DFT results

Compound & Space group & System & Method & Remark & Result \\
\hline
ordered inverse spinel zinc orthostannate & P4$_{1}$22, No. 91 & B-on-Zn substitution, substitutional 4a site bonded to 6 O, mean bond length at the site 2.13 Å, atoms exchanged with the pure elemental phases & r2SCAN with HSE06 band edges & not checked against measurements & defect formation energy with E$_{F}$ halfway between the VBM and CBM -1.58 eV; thermodynamically stable charge state at E$_{F}$ = E$_{VBM}$ + E$_{g}$/2 1 e \\
amorphous indium gallium oxide with an atomic In:Ga ratio of 1:1 & - & In atom (bonded to 5 O; to 6 O without the defect; 2.38 Å from the defect) at an O vacancy holding one H (charge -1; as H on metal; the missing O was bonded to 2 In and 1 Ga; nearest metals Ga at 1.7 Å, In at 2.3 Å, In at 2.4 Å, Ga at 3.1 Å and In at 3.2 Å) & LAK on r2SCAN geometries & such values missed their lab check, which had only other elements; a learned potential made the glass; metals trap two of the electrons, and in HSE06 such forms are almost never as stable as charge +1; the sign means little, as η is near 1 & nuclear quadrupole interaction constant C_Q(¹¹⁵In) -260 MHz \\
glassy InGaZnO$_{4}$ & - & O atom (bonded to 2 Ga and 1 Zn; to 1 In, 2 Ga and 1 Zn without the defect; 3.20 Å from the defect) at an O vacancy (charge 0; the missing O was bonded to 1 In, 1 Ga and 2 Zn; nearest metals Ga at 1.8 Å, In at 2.3 Å, Zn at 2.5 Å, Zn at 2.5 Å and Zn at 3.2 Å) & DFT-r2SCAN & not checked against measurements; a learned potential made the glass; with the core hole its sign may differ & initial-state contribution to the O 1s binding energy shift from the average over O atoms in the defect-free film 0.12 eV; defect-induced initial-state shift in the O 1s binding energy of the same atom -0.30 eV \\
SiCl(CH$_{3}$)$_{2}$* dissociation to Si(CH$_{3}$)$_{2}$* + Cl* at the (111) surface of nickel & - & - & rev-vdW-DF2 & this method missed its lab check & activation energy from the adsorbed reactant 0.03 eV \\